Within r2SCAN+rVV10, B0.712C0.082N0.205:H glass (27 at.% H, mass density 1.741 g cm⁻³) (remark: a learned potential made the glass) is found to have a Young's modulus of 115.181 GPa, a mean coordination of 4.484, a mean bond length of 1.668 Å, a formation energy of -0.263 eV/atom and a pressure of 1.307 GPa.